compound; symmetry; system; functional; remark; result
InBiSe2; R-3m; -; DFT-PBEsol; -; formation energy -0.38 eV per atom
CsCl-type RuSi; No. 221; ruthenium-site manganese, on 1 of 16 sublattice sites; DFT-r2SCAN; -; "lattice parameter along the a axis 2.904 Å; ⟨d⟩ from the doped site to its 8 NNs 2.449 Å; relative variation of the volume per atom -0.996 %"
Cd3S2Te; No. 43; (010)-oriented surface, thickness t = 12.8 Å; DFT-r2SCAN; -; surface energy σ 0.32 J m-2
YPt4GaAl2; No. 166; neutral gallium vacancy, 32-atom simulation cell, with respect to the elemental phases; TM; doubtful: it includes the strain energy of another functional's geometry; energy of formation 1.72 eV
SrMg2F6; No. 162; (11-20)-oriented surface, thickness t = 5.2 Å; DFT-PBEsol; -; electron affinity 2.08 eV
ZrAuZn2; No. 216; (110)-oriented surface, thickness t = 9.1 Å; DFT-r2SCAN; -; surface energy σ 1.26 J m-2
NbNiSn; No. 194; tin-site zinc, on 1 of 12 sublattice sites; DFT-PBEsol; -; DOS near EF (about ±0.4 eV) 0.833 states/eV per atom
Ba2Ag3Se2S2; No. 139; -; DFT-PBEsol; -; DOS near EF (about ±0.2 eV) 0.226 states/eV per atom